First-principles data

According to strained cells' stresses (r2SCAN+rVV10), Si2BP [I-42d, #122] has a longitudinal elastic constant cl (input to AMSET) of 268 GPa. At the the bands' velocities (r2SCAN, with PBEsol's spin-orbit correction) level, Y3Bi2Te [I4/mmm] shows a plasma frequency (r2SCAN, with any SOC correction) of 3.70 eV. According to r²SCAN, Ca3Ni2O6 [I4/mmm] has a magnetization M of 0.0 Bohr magnetons per atom. According to r2SCAN+rVV10, Zr2Co2Zn [P4/mbm] has an unscreened plasma frequency along a of 2.35 eV, a plasma energy along the b direction of 2.35 eV, a plasma frequency ωp along c of 3.07 eV and an intraband plasma frequency maximised over crystal directions of 3.07 eV. At the Meep, on r2SCAN+rVV10 with the gap of HSE06 level, Te3SeO8 [P-1, #2] shows an efficiency of one zone of a flat lens at a wavelength of 532 nm of 42.8 %. According to r²SCAN, YCr(BO3)2 [R-3, #148] has a ΔEf of -2.9 eV/atom. At the r2SCAN+rVV10 level, super-Cmcm indium antimonide shows an incompressibility of 43 GPa. Measurements on InSb (zincblende, F-43m) find a bulk modulus of 47 GPa. At the r²SCAN level, Nb2BS MAX phase shows a volume of 14 Å3/atom. According to r2SCAN0, of the electrons alone, at long wavelengths, CsZnGaF6 [Imma] has an optical anisotropy Δn of 0.003 and an optical index n of 1.455. At the r2SCAN+rVV10 level, Bi3ScS6 [R-3] shows a volume of 26 Å3/atom. According to r²SCAN, RhZn6 [Cmmm, #65] has a bandwidth of hyperbolic dispersion of 0.00 eV, a CIE 1976 a,b chroma of 3, a color coordinate L* of 75, an a* of 2, a CIE b* of -2 and a smallest eigenvalue of the plasma frequency tensor of 5.00 eV. At the r²SCAN level, Mg3TeSe2 [C2/c] (temperature: 300, grain: 20) shows a phonon thermal conductivity along the c axis at 300 K from r2SCAN Boltzmann transport calculations of 1.90 W/m-K. According to Meep, on r2SCAN, SrPd2Sb2 [P4/nmm, #129] has a wire-grid polarizer extinction ratio at 365 nm of 20.5 dB and a WGP transmission T (λ = 365 nm) of 66 %. According to GGA-PBEsol, Ag2ZnSnTe3Se [Cm, #8] has a G-modulus of 15 GPa and an E-modulus of 41 GPa. At the r²SCAN level, CaMg4Sn2(221) [P42/mnm, #136] shows a surface energy γ of 0.7 J m-2. At the HSE level, Al4SnO8 [C2/m] shows a calculated direct gap Eg^dir of 5.55 eV and a bandgap calculated with spin–orbit coupling (SOC) of 5.47 eV.